First-principles data

| Compound | Space group | System | Functional | Result | experiment |
|---|---|---|---|---|---|
| monoclinic CuGeC | C2 | - | DFT-r2SCAN | ρ_calc 5.58 g cm⁻³; signed distance to the hull of all other phases (positive above) 90 meV/atom; cohesive energy Ec 5.04 eV per atom; DOS(EF) 0.18 per eV per atom | - |
| SrCoO2F | P21 | - | r2SCAN+U | ρ_calc 4.46 g cm⁻³; signed distance to the hull of all other phases (positive above) 133 meV/atom | - |
| LaAg2InO4 | P-3 | no spin | DFT-r2SCAN | ρ_calc 6.81 g cm⁻³; cohesive energy Ec 4.69 eV per atom | - |
| monoclinic Ba₅Nb₅O₁₄ | P2/m | - | DFT-r2SCAN | ρ_calc 6.63 g cm⁻³; signed distance to the hull of all other phases (positive above) 69 meV/atom; cohesive energy Ec 6.39 eV per atom; DOS(EF) 0.26 per eV per atom | - |
| tetragonal MgMnNi₄Al₂ | I4/mmm | - | DFT-r2SCAN | ρ_calc 6.23 g cm⁻³; cohesive energy Ec 4.26 eV per atom; DOS(EF) 0.604 per eV per atom | - |
| monoclinic Ga₃Se₄ | Cc | - | r2SCAN+rVV10 | ρ_calc 4.97 g cm⁻³; signed distance to the hull of all other phases (positive above) 61 meV/atom; cohesive energy Ec 3.47 eV per atom | - |
| orthorhombic NbRuWTe₆ | Pmn2₁ | - | r2SCAN+rVV10 | ρ_calc 8.12 g cm⁻³; signed distance to the hull of all other phases (positive above) 35 meV/atom; cohesive energy Ec 4.42 eV per atom; DOS(EF) 0.32 per eV per atom | - |
| orthorhombic Sr₃Al₅P | Pmmn | - | DFT-r2SCAN | ρ_calc 3.10 g cm⁻³; signed distance to the hull of all other phases (positive above) 25 meV/atom; cohesive energy Ec 3.49 eV per atom; DOS(EF) 0.21 per eV per atom | - |
| monoclinic SrNiIn₂O₅ | C2/m | - | r2SCAN+U | ρ_calc 6.72 g cm⁻³ | - |
| cubic ZnAl₂S₄ (zinc thioaluminate) | Fd3̄m | - | DFT-r2SCAN | ρ_calc 3.27 g cm⁻³; signed distance to the hull of all other phases (positive above) -27 meV/atom; cohesive energy Ec 4.13 eV per atom | density 3.3 g/cm³ (spinel, experimental density) |
| TaMnFe3Ge | P63mc | - | r2SCAN+rVV10 | ρ_calc 10.18 g cm⁻³; signed distance to the hull of all other phases (positive above) -30 meV/atom; cohesive energy Ec 5.32 eV per atom; DOS(EF) 0.41 per eV per atom | - |
| monoclinic CuMnInO₄ | P2/m | - | r2SCAN+U | ρ_calc 6.06 g cm⁻³; signed distance to the hull of all other phases (positive above) 31 meV/atom | - |
| monoclinic MgB₂C₄ | C2/c | - | DFT-r2SCAN | ρ_calc 2.32 g cm⁻³; signed distance to the hull of all other phases (positive above) 42 meV/atom; cohesive energy Ec 6.48 eV per atom | - |
| cubic Ni₂Pd₆B | Fm3̄m | - | DFT-r2SCAN | ρ_calc 10.30 g cm⁻³; cohesive energy Ec 4.50 eV per atom | - |
| La2PdGe2 | I41md | - | DFT-PBEsol | ρ_calc 7.38 g cm⁻³; DOS(EF) 0.75 per eV per atom | - |
| monoclinic Ni₃TiO₅ | C2/m | - | r2SCAN+U | ρ_calc 5.54 g cm⁻³; signed distance to the hull of all other phases (positive above) 76 meV/atom | - |
| MgHfAl | P4/mmm | - | DFT-r2SCAN | ρ_calc 6.44 g cm⁻³; signed distance to the hull of all other phases (positive above) 203 meV/atom; cohesive energy Ec 4.00 eV per atom; DOS(EF) 0.47 per eV per atom | - |
| orthorhombic ScCo₂Pt | Fmmm | - | DFT-r2SCAN | ρ_calc 10.14 g cm⁻³; signed distance to the hull of all other phases (positive above) 73 meV/atom; cohesive energy Ec 5.38 eV per atom; DOS(EF) 0.78 per eV per atom | - |
| Mn2AlGe2 | P4/nmm | - | DFT-r2SCAN | ρ_calc 6.01 g cm⁻³; signed distance to the hull of all other phases (positive above) 91 meV/atom; cohesive energy Ec 3.66 eV per atom; DOS(EF) 0.55 per eV per atom | - |
| trigonal PtAgC | P3̄ | - | DFT-r2SCAN | ρ_calc 12.32 g cm⁻³; signed distance to the hull of all other phases (positive above) 49 meV/atom; cohesive energy Ec 5.39 eV per atom; DOS(EF) 0.32 per eV per atom | - |
| monoclinic PtVSbS₆ | P2/c | - | r2SCAN+rVV10 | ρ_calc 5.07 g cm⁻³; signed distance to the hull of all other phases (positive above) 29 meV/atom; cohesive energy Ec 4.16 eV per atom | - |
| cubic FeBe₄Si | F4̄3m | - | DFT-r2SCAN | ρ_calc 4.06 g cm⁻³; signed distance to the hull of all other phases (positive above) -27 meV/atom; cohesive energy Ec 4.25 eV per atom | - |
| trigonal Pt₂ZrSe₄ | P3̄m1 | - | r2SCAN+rVV10 | ρ_calc 8.55 g cm⁻³; signed distance to the hull of all other phases (positive above) 50 meV/atom; cohesive energy Ec 5.00 eV per atom; DOS(EF) 0.30 per eV per atom | - |
| Mn2Ga3Si2 | I4/mmm | - | DFT-r2SCAN | ρ_calc 6.48 g cm⁻³; cohesive energy Ec 3.47 eV per atom; DOS(EF) 0.429 per eV per atom | - |